isolated slab with 8 metal-atom layers built from bulk P42/nmc HfO2 in the (110) orientation, orientation given for a 3.6 × 3.6 × 5.2 Å bulk cell, top and bottom each with 2 × (O exchanged for 2 F) per 26 Å² by r2SCAN on r2SCAN+rVV10 geometries (remark: not checked against measurements) => E(parent bulk) − E(monoclinic P21/c bulk) 147.5 meV per cation
SiC (4H polytype, (0001) face, H-covered), neutral Ga atom on Si's site, 0.98 nm² supercell by HSE06-D3(BJ)//r2SCAN+rVV10 (remark: its electronic state is in doubt; its k-points omit Γ, so the gap may be too wide) => calculated gap of the thin slab with its surface states (with Ga in the top atomic layer) 0.20 eV, highest occupied level of the slab (with Ga in the top atomic layer, relative to vacuum) -6.64 eV, lowest unoccupied level of the slab (with Ga in the top atomic layer, relative to vacuum) -6.44 eV
amorphous mixed oxide of indium, gallium and zinc in the atomic proportions 5:1:3, Zn atom (bonded to 5 O; to 4 O without the defect; 2.82 Å from the defect) at interstitial H (charge +1; as a hydroxyl; nearest metals Zn at 2.6 Å, In at 2.8 Å, Zn at 2.8 Å, In at 2.9 Å and Ga at 3.0 Å) by r²SCAN (remark: such values missed their lab check; a learned potential made the glass; includes a lasting rearrangement of the glass; the sign means little, as η is near 1) => ⁶⁷Zn quadrupole coupling constant (C_Q) -22.2 MHz, asymmetry parameter of the nuclear quadrupole interaction 0.96
a-SiO2 (4.1 F/nm²), etch step (*O)SiF3 + CHF3(g) → *OCHF2 + SiF4(g) (CHF3 breaking the last Si-O back bond; once the site has reacted with 1 HF), surface Si with pre-reaction bonds to F of 1.56, 1.57 and 1.57 Å and to O of 1.61 Å, of which the 1.61 Å one breaks, lateral cell area 1.45 nm² by RPBE//r2SCAN+rVV10 (remark: r2SCAN+rVV10 missed its lab check on barriers; one patch of a glass that a learned potential made; one site of one small amorphous model; the surface is metastable, as it has a lower form) => activation energy from the adsorbed state 2.94 eV, transition state energy ETS referenced to the free reactants 3.20 eV, reverse barrier from the adsorbed products 3.12 eV, overall activation barrier including desorption (largest uphill energy difference from any state to a later one) 3.20 eV
polar orthorhombic (Pca21) HfO2 with Ce on 12.5% of the cation sites, with the dopants filling adjacent cation planes in turn, normal to the polar phase's b axis, stress-free, Hf28Ce4O64 cell, single domain, axis 1 the long one and 3 along the polarization as counted from fluorite by r2SCAN+rVV10 (remark: not checked against measurements) => piezoelectric constant e33 -1.81 C/m2, piezoelectric constant e31 -1.51 C/m2, piezoelectric constant e32 -1.36 C/m2, piezoelectric constant e15 -0.17 C/m2, piezoelectric constant e24 0.67 C/m2
free pair of neutral zinc and ruthenium atoms, lowest-energy electronic solution found, classical scattering integral over the repulsive part of the pair potential, energy as ECM by scalar-relativistic LDA (remark: not checked against measurements) => transport cross section at 100 eV 4.04 Å², transport cross section at 300 eV 2.56 Å², transport cross section at 1000 eV 1.42 Å², transport cross section at 3000 eV 0.776 Å²
AlMe2Cl adsorbed on 4H-SiC(000-1), with one H on each top C atom, non-dissociative adsorption, θ = 1.02 nm⁻² by ωB97M-V//r2SCAN+rVV10 (remark: not checked against measurements; counts from the monomer, though the vapour can be largely dimers) => adsorption energy, defined as E(adsorbate/surface) − E(surface) − E(free adsorbate) -0.53 eV
SiH2F2 adsorbed on Co/Si-terminated CoSi(100) by detailed balance with unit sticking on RPBE//rev-vdW-DF2 (remark: the same calculation in rev-vdW-DF2 missed its lab check on binding energies; some starts fell apart, so it may be short-lived) => desorption rate constant at 200 °C, log10(k/s⁻¹) 9.7, desorption rate constant at 300 °C, log10(k/s⁻¹) 10.8, desorption rate constant at 400 °C, log10(k/s⁻¹) 11.5
brookite TiO2 with 4 Al for Ti and 4 Ta for Ti in 8 formula units, most stable of the configurations tested, unstressed by GGA-PBEsol (remark: the same calculation in r2SCAN+rVV10 missed its lab check; these methods wrongly put other TiO2 phases below rutile; the brookite cell's phonons weren't tested) => energy difference ΔE relative to the rutile structure -28.2 meV per formula unit
NiAl (Pm-3m), (110) surface by RPBE//rev-vdW-DF2 (remark: not checked against measurements) => surface energy σ 1.38 J m⁻²
free pair of neutral indium and tantalum atoms, zero of energy at infinitely separated atoms, lowest electronic state obtained by scalar-relativistic MP2 (remark: not checked against measurements) => pair potential V(r) at r = 0.45 Å 5490.5 eV, pair potential V(r) at r = 1 Å 266.3 eV
amorphous mixed oxide of indium, gallium and zinc in the atomic proportions 4:2:3, In atom (neighbours O at 2.03, 2.14, 2.14 and 2.23 Å; H at 1.86 Å; nearest metal Ga at 3.12 Å; 1.86 Å from the defect) at an O vacancy holding one H (charge +1; as H on metal; the missing O was bonded to 3 In; nearest metals In at 2.0 Å, In at 2.2 Å, In at 2.2 Å, Ga at 3.0 Å and Zn at 3.1 Å) by HSE06 ΔSCF on r2SCAN geometries (remark: not checked against measurements; a learned potential made the glass; without the cell's charged background, about 0.2 eV higher per unit of positive charge) => In 3d chemical shift in binding energy, referenced to the average of all In sites in the defect-free film 0.11 eV